Computed values

| crystal | symmetry | case | functional | maximum host-atom displacement Δr_max [Å] |
|---|---|---|---|---|
| BaMgGe | P213 | neutral Mg interstitial, 24-atom cell | r2SCAN meta-GGA | 1.035 |